Simulation summary

Task: estimate the r2SCAN on HSE06 geometries result for the complex formed by substitutional As on the N site and substitutional As on the N site in wurtzite GaN (charge +1, spin 1/2, about Cs symmetry, nucleus: Ga with 3 N at 1.92 to 1.93 Å and 1 As at 2.29 Å, 2.29 Å from the atom with the most spin, mean of 2 alike).
Answer: quadrupole coupling eQVzz/h of ⁶⁹Ga 17.6 MHz and net spin on the atom (in its Voronoi cell) 0.000 electrons